r2SCAN on r2SCAN+rVV10 geometries gives the reaction Si-O + H2S → Si-SH + H-O of one molecule with one Si-O bond in amorphous SiOCN with 11% H (modelled as Si40O40N18C10H14) (at one 1.63 Å bond picked for a low transition state, with the attacked Si bonded to 4 O, and the leaving O to 2 Si at an angle of 156° to the bond) (remark: not checked against measurements; the glass is a bond-switching model) a pre-reactive complex energy relative to the separated reactants (free molecule and empty glass) of -0.25 eV. PBE0-D3(BJ) on r2SCAN+rVV10 geometries gives the reaction Si-O + HCl → Si-Cl + H-O of one molecule with one Si-O bond in reduced-density amorphous SiO2 (for one 1.64 Å Si–O bond selected for low product energy, attacked Si coordinated by 4 O, leaving O by 2 Si, Si–O–Si angle 134°) (remark: not checked against measurements; the glass is a bond-switching model) a pre-reactive complex energy relative to the separated reactants (free molecule and empty glass) of -0.31 eV. r2SCAN+rVV10 gives the reaction Hf-O + H2 → Hf-H + H-O of one molecule with one Hf-O bond in Hf2Si2O5N2 (amorphous) (for cleavage of one typical 2.17 Å bond between the attacked Hf center with 6 O and 1 N ligands and a leaving O shared by 1 Si and 2 Hf at 98 and 121 degrees to that bond) (remark: not checked against measurements; a learned potential made the glass; the search is unsure in glasses with a metal) a pre-reactive complex energy relative to the separated reactants (free molecule and empty glass) of 0.27 eV. rev-vdW-DF2 on r2SCAN+rVV10 geometries predicts that the reaction Ga-O + NH3 → Ga-NH2 + H-O of one molecule with one Ga-O bond in Ga2O3 (amorphous) (one scissile bond of 1.78 Å selected for a low-lying transition state, with 4 O around the target Ga and 2 Ga around the leaving O, whose other bond is at 140° to it) (remark: not checked against measurements; a learned potential made the glass; other bonds change too; the search is unsure in glasses with a metal) has a pre-reactive complex energy relative to the separated reactants (free molecule and empty glass) of 0.06 eV. rev-vdW-DF2 on r2SCAN+rVV10 geometries gives the reaction Ge-Se + NH3 → Ge-NH2 + H-Se of one molecule with one Ge-Se bond in GeSe (amorphous) (one typical site, bond length 2.4 Å, attacked Ge bound to 2 Se and 2 Ge, leaving Se bound to 2 Ge with a bond angle of 94°) (remark: not checked against measurements; a learned potential made the glass; other bonds change too) a pre-reactive complex energy relative to the separated reactants (free molecule and empty glass) of 0.31 eV. rev-vdW-DF2 on r2SCAN+rVV10 geometries gives the reaction Si-H + HBr → Si-Br + H2 of one molecule with one Si-H bond in hydrogenated amorphous silicon (a-Si:H) containing 10% hydrogen (H12Si108 supercell) (d(Si–H) = 1.49 Å, site selected for a low-lying TS, Si attacked (Si–H 1.49 Å, Si–Si 2.32, 2.32, 2.35 Å), H leaving (bonded to 1 Si)) (remark: not checked against measurements; a learned potential made the glass; some cells of the glass have a lower form) a pre-reactive complex energy relative to the separated reactants (free molecule and empty glass) of -0.16 eV. r2SCAN on r2SCAN+rVV10 geometries gives the reaction S-S + NH3 → S-NH2 + H-S of one molecule with one S-S bond in GeS2 (amorphous) (bond length 2.02 Å at one typical site, S under attack bonded to 1 S and 1 Ge, leaving S to 1 S and 1 Ge, inclined 105° to the bond) (remark: not checked against measurements; a learned potential made the glass) a pre-reactive complex energy relative to the separated reactants (free molecule and empty glass) of -0.14 eV. r2SCAN+rVV10 gives the reaction Si-Si + NH3 → Si-NH2 + H-Si of one molecule with one Si-Si bond in silicon-rich hydrogenated amorphous silicon nitride (SiN:H) with 13% H (modelled as Si52N56H16) (at one 2.36 Å bond picked as typical, with the attacked Si bonded to 1 H, 2 N and 1 Si, and the leaving Si to 3 N and 1 Si at angles of 104°, 107° and 116° to the bond) (remark: not checked against measurements; the glass is a bond-switching model) a pre-reactive complex energy relative to the separated reactants (free molecule and empty glass) of 0.95 eV. r2SCAN on r2SCAN+rVV10 geometries predicts that the reaction Si-C + CH3OH → Si-OCH3 + H-C of one molecule with one Si-C bond in a-SiOC (9 at.% C, H-free, Si42C10O64 supercell) (one typical bond, r(Si–C) = 1.93 Å, CN(attacked Si) = 2 O + 2 C, CN(leaving C) = 4 Si, θ at C = 109°, 113°, 117° relative to the bond) (remark: not checked against measurements; the glass is a bond-switching model; other bonds change too) has a pre-reactive complex energy relative to the separated reactants (free molecule and empty glass) of -0.49 eV. rev-vdW-DF2 on r2SCAN+rVV10 geometries predicts that the reaction Si-H + H2S → Si-SH + H2 of one molecule with one Si-H bond in hydrogenated amorphous silicon-carbon alloy (a-SiC:H) with 42 at.% H (model composition Si40C44H60) (one 1.5 Å bond chosen for a low-energy saddle point, first coordination shell 1 H + 3 C around the attacked Si and 1 Si around the leaving H) (remark: not checked against measurements; the glass is a bond-switching model) has a pre-reactive complex energy relative to the separated reactants (free molecule and empty glass) of 0.01 eV. PBE0-D3(BJ) on r2SCAN+rVV10 geometries predicts that the reaction P-O + CH3OH → P-OCH3 + H-O of one molecule with one P-O bond in B/P co-doped amorphous silica (3 B and 2 P per 14 Si, Si28B6P4O75 supercell) (for cleavage of an individual 1.56 Å P–O bond chosen for a low-lying transition state, target P bearing 4 O, departing O shared by 1 P and 1 Si, bridging angle 147°) (remark: not checked against measurements; the glass is a bond-switching model) has a pre-reactive complex energy relative to the separated reactants (free molecule and empty glass) of -0.54 eV. PBE0-D3(BJ) on r2SCAN+rVV10 geometries gives the reaction W-O + H2S → W-SH + H-O of one molecule with one W-O bond in WO3 (amorphous) (at one 1.7 Å bond picked for a low product, with the attacked W bonded to 4 O, and the leaving O to 1 W) (remark: not checked against measurements; a learned potential made the glass; other bonds change too; its cells are open ones, with large voids; the search is unsure in glasses with a metal) a pre-reactive complex energy relative to the separated reactants (free molecule and empty glass) of -0.29 eV.